DFT results

DFT (r2SCAN) gives Mo4Ga3Al17 (space group P321) (spin-orbit: if heavy) a phonon-limited resistivity at 300 K along the best direction in r2SCAN, with any correction for spin-orbit coupling of 12.10 μΩ cm, a ratio of the highest to the lowest resistivity by direction in r2SCAN, with any correction for spin-orbit coupling of 1.47, a phonon-limited resistivity at 77 K by Ziman's formula in r2SCAN, with any correction for spin-orbit coupling of 1.26 μΩ cm, a rise of the phonon-limited resistivity with temperature at 300 K in r2SCAN, with any correction for spin-orbit coupling of 0.403 % per K, a Drude lifetime of the electrons at 300 K in r2SCAN, with any correction for spin-orbit coupling of 24.9 fs and a plasma energy in r2SCAN, with any correction for spin-orbit coupling of 3.81 eV.
DFT (r2SCAN) predicts that LaBe2N2 (space group #127) (spin-orbit: if heavy) has a phonon-limited resistivity at 300 K along the best direction in r2SCAN, with any correction for spin-orbit coupling of 49.90 μΩ cm, a ratio of the highest to the lowest resistivity by direction in r2SCAN, with any correction for spin-orbit coupling of 1.14, a phonon-limited resistivity at 77 K by Ziman's formula in r2SCAN, with any correction for spin-orbit coupling of 5.81 μΩ cm, a rise of the phonon-limited resistivity with temperature at 300 K in r2SCAN, with any correction for spin-orbit coupling of 0.410 % per K, a Drude lifetime of the electrons at 300 K in r2SCAN, with any correction for spin-orbit coupling of 4.9 fs and a plasma energy in r2SCAN, with any correction for spin-orbit coupling of 4.37 eV.